DFT results

PbTaCSn in R3m | LDA | density of states within about 0.2 eV of the Fermi level 0.503 states/eV per atom | mean Fermi velocity 6.341 10⁵ m/s